| crystal | theory | remark | result |
|---|---|---|---|
| the gas-phase reaction ScCl3(CO) → ScCl3 + CO | a collision-limit estimate on r2SCAN-D4//PBE0-D3(BJ) | not checked against measurements | upper-bound log10 k(p→∞) at 200 °C, with k in s⁻¹ 9.4; upper-bound log10 k(p→∞) at 300 °C, with k in s⁻¹ 10.7; upper-bound log10 k(p→∞) at 400 °C, with k in s⁻¹ 11.6 |
| gas-phase dissociative attachment (e + SnH3(SiH3) → SiH3 + SnH3⁻) | CCSD(T)//ωB97X-D3(BJ) | not checked against measurements | reaction threshold energy from thermochemistry at 0 K 0.94 eV |
| Ru/Rh(110) (single adatom) | r2SCAN+rVV10 | this method missed its lab check on metal adatoms; functionals disagree on its spin; the slab's magnetism may be an artefact | adsorption energy referenced to the isolated gas-phase atom (negative if bound) -5.540 eV |
| (212) twin/matrix interface in β-Sn | r2SCAN | not checked against measurements | ideal brittle fracture energy of the perfect lattice on the GB planes 0.99 J/m^2 |